Simulation summary

| formula | space group | system | method | lowest optical phonon at the zone centre (negative if imaginary) [cm⁻¹] |
|---|---|---|---|---|
| MoW3 | Immm | (010) biaxial strain, ε = -1% | EAM (force field) | 141.7 |